1. Mg2SSe (P-4m2), +1.5% biaxial strain in the (100) plane, other dimensions held: HSE calculated smallest direct gap 3.677 eV
2. intermetallic Hf₄Pt₄Zn₃Hg (P1̄, #2): MACE-MPA-0 (machine-learned potential) (remark: doubtful: the cell and its end members may not have kept one structure) energy of mixing from HfPtZn and HfPtHg in the Cmcm structure 8.363 meV/atom